r²SCAN+D3(BJ)-ATM predicts that the (101) facet of Sc2HfIn3 (P4/mmm, tetragonal) (film thickness 12.2 Å) has a N(E) within ~0.2 eV of E_F of 0.780 states/eV per atom. GGA-PBEsol predicts that the (10-10) facet of MgHf2Ni4Al (P-3m1, trigonal) (film thickness 7.1 Å) has a N(E) within ~0.2 eV of E_F of 0.614 states/eV per atom. vdW-DF3-opt1 gives Ti3V2N4 (C2/m, monoclinic) a N(E) within ~0.2 eV of E_F of 0.300 states/eV per atom. LDA predicts that the (010) facet of MgAg5Ga6 (C2/m, monoclinic) (film thickness 4.4 Å) (remark: doubtful) has a N(E) within ~0.2 eV of E_F of 0.525 states/eV per atom. GGA-PBEsol gives the (100) surface of Ir3Co (Imm2) (6.7 Å film) a N(E) within ~0.2 eV of E_F of 1.600 states/eV per atom, a spin polarization near the Fermi level of -10.88 % and a highest spin moment of any atom of 1.695 μ_B. HSE gives the (110) surface of Ta3Mo2 (I4/mmm) (4.5 Å film) (remark: doubtful) a N(E) within ~0.2 eV of E_F of 0.730 states/eV per atom. WC predicts that the (001) facet of W2Pt4Ni3 (C2/m, monoclinic) (film thickness 15.1 Å) has a N(E) within ~0.2 eV of E_F of 0.644 states/eV per atom. HISS+SOC gives the (001) facet of WPd4 (I4/m, tetragonal) (film thickness 7.6 Å) a N(E) within ~0.2 eV of E_F of 0.616 states/eV per atom. HSE gives the (100) facet of RbO2F2 (C2/m, monoclinic) (film thickness 10.0 Å) a N(E) within ~0.2 eV of E_F of 0.490 states/eV per atom. vdW-DF3-opt2 gives the (11-20) facet of Hf6CN2 (P-31m, trigonal) (film thickness 8.3 Å) (remark: doubtful) a N(E) within ~0.2 eV of E_F of 1.069 states/eV per atom. GGA-PBEsol predicts that the (0001) facet of NiSn3 (P6_3/m, hexagonal) (film thickness 5.9 Å) (remark: doubtful) has a N(E) within ~0.2 eV of E_F of 0.585 states/eV per atom. HSEsol predicts that a film with its surfaces parallel to the (10-10) planes of Mn2Ge (with a thickness of about 14 Å) has a N(E) within ~0.2 eV of E_F of 0.304 states/eV per atom, a spin polarization near the Fermi level of -13.31 % and a highest spin moment of any atom of 4.106 μ_B.